Q: What does r2SCAN meta-GGA give for In1 Rh1 Sn2 (space group No. 63)?
A: The reflectivity for light of wavelength 450 nm is 55 %, the reflectivity for light of wavelength 550 nm is 58 %, the reflectivity for light of wavelength 633 nm is 60 % and the reflectivity for light of wavelength 650 nm is 60 %.

Task: estimate the r2SCAN meta-GGA result for BaZnIn (space group P63/mmc).
Answer: reflectivity for light of wavelength 450 nm 36 %, reflectivity for light of wavelength 550 nm 43 %, reflectivity for light of wavelength 633 nm 58 % and reflectivity for light of wavelength 650 nm 60 %